r2SCAN+rVV10 predicts that substitutional Mg on the Al site with a paired N vacancy at the 180° domain boundary on the (10-10) plane in wurtzite AlN (m-plane IDB*, defect in the +2 charge state at (0.333, 0.667, 0) + (-0.333, 0.333, 0), nonpolar parent setting, areal density 1/(93 Å²)) has a shortest bond of Mg (at its best place at the wall) of 1.94 Å, a Bader charge of Mg (at its best place at the wall) of 1.66 e, a shortest bond of Mg (in its preferred domain) of 1.94 Å and a Bader charge of Mg (in its preferred domain) of 1.66 e.